With r2SCAN+rVV10, we obtain for monoclinic (P21/c) ZrO2 with Y on 12.5% of the cation sites, Si on 6.25% of the cation sites and compensating vacancies on 3.12% of the O sites (stress-free, one quasi-random Zr26Y4Si2O62 cell) (remark: not checked against measurements; the monoclinic phase is strongly distorted) a B_VRH of 143 GPa and a Hill-averaged shear modulus of 67 GPa.

With r2SCAN+rVV10, we obtain for monoclinic Hf0.5Zr0.5O2 (P21/c) alloyed with Ca and W at 3.12% and 3.12% of the metal sites, respectively (fully relaxed Hf15Zr15CaWO64 supercell, one special quasi-random structure) (remark: not checked against measurements) a B_VRH of 170 GPa and a Hill-averaged shear modulus of 96 GPa.

With LDA, we obtain for cation-codoped polar orthorhombic HfO2 containing Y (9.38% of cation sites) and V (9.38% of cation sites) (fully relaxed Hf26Y3V3O64 supercell, one special quasi-random structure) (remark: not checked against measurements; uncertain, as one strain is very soft) a B_VRH of 189 GPa and a Hill-averaged shear modulus of 81 GPa.

Calculations on cation-codoped polar orthorhombic HfO2 containing Mg (6.25% of cation sites) and Mo (6.25% of cation sites) (fully relaxed Hf28Mg2Mo2O64 supercell, one special quasi-random structure) with PBEsol (remark: not checked against measurements) yield a B_VRH of 194 GPa and a Hill-averaged shear modulus of 102 GPa.

Calculations on lanthanum and scandium co-doped monoclinic ZrO2 (P21/c) on 6.25% and 6.25% of cation sites respectively, with 3.12% of O sites vacant for charge compensation (fully relaxed Zr28La2Sc2O62 supercell, one special quasi-random structure) with r2SCAN+rVV10 (remark: not checked against measurements) yield a B_VRH of 148 GPa and a Hill-averaged shear modulus of 80 GPa.

With r2SCAN+rVV10, we obtain for monoclinic Hf0.5Zr0.5O2 (P21/c) alloyed with Si and Ce at 6.25% and 6.25% of the metal sites, respectively (fully relaxed Hf14Zr14Si2Ce2O64 supercell, one special quasi-random structure) (remark: not checked against measurements; the monoclinic phase is strongly distorted) a B_VRH of 177 GPa and a Hill-averaged shear modulus of 82 GPa.

With HSE06, we obtain for cation-codoped polar orthorhombic Hf0.5Zr0.5O2 containing Zn (6.25% of cation sites) and W (6.25% of cation sites) (fully relaxed Hf14Zr14Zn2W2O64 supercell, one special quasi-random structure) (remark: not checked against measurements) a B_VRH of 180 GPa and a Hill-averaged shear modulus of 98 GPa.

Calculations on polar orthorhombic (Pca21) Hf0.5Zr0.5O2 with Y on 12.5% of the cation sites and F on 6.25% of the anion sites (stress-free, one quasi-random Hf14Zr14Y4O60F4 cell) with HSE06 (remark: not checked against measurements) yield a B_VRH of 199 GPa and a Hill-averaged shear modulus of 102 GPa.